Calculated properties

rSCAN predicts that Mg2HfTiO6 [R3] has an enthalpy of mixing ΔH_mix from the R3c end members MgTiO3 and MgHfO3 of 12.82 meV per atom.